DFT results

## Ca3Ga3Si (C2/m)
r²SCAN results
nearest neighbours (Ga–Si): 2.55 Å
nearest neighbours (Ga–Ga): 2.65 Å
nearest neighbours (Ca–Ga): 3.11 Å
nearest neighbours (Ca–Si): 3.11 Å

## NbVPd4 (Pmmm)
r²SCAN results
nearest neighbours (Pd–Pd): 2.70 Å
nearest neighbours (V–Pd): 2.74 Å
nearest neighbours (Nb–Pd): 2.78 Å

## EuRhTeO6 (P-31c)
r²SCAN results
nearest neighbours (Te–O): 1.94 Å
nearest neighbours (Rh–O): 2.02 Å
nearest neighbours (Eu–O): 2.38 Å

## AgCuO2 (C2)
r2SCAN+U results
nearest neighbours (Cu–O): 1.94 Å
nearest neighbours (Ag–O): 2.13 Å

## Tl3Nd2TbTe6 (C2/m)
r2SCAN+rVV10 results
nearest neighbours (Tb–Te): 3.10 Å
nearest neighbours (Nd–Te): 3.17 Å
nearest neighbours (Tl–Te): 3.42 Å

## RbAuBi2 (P2/m)
r2SCAN+rVV10 results
nearest neighbours (Au–Bi): 2.81 Å
nearest neighbours (Rb–Au): 3.37 Å

## AgBiGe2O6 (C2/c)
r²SCAN results
nearest neighbours (Ge–O): 1.73 Å
nearest neighbours (Bi–O): 2.28 Å
nearest neighbours (Ag–O): 2.29 Å

## Ti4AlSb (C2/m)
r²SCAN results
nearest neighbours (Ti–Ti): 2.78 Å
nearest neighbours (Ti–Al): 2.81 Å
nearest neighbours (Ti–Sb): 2.89 Å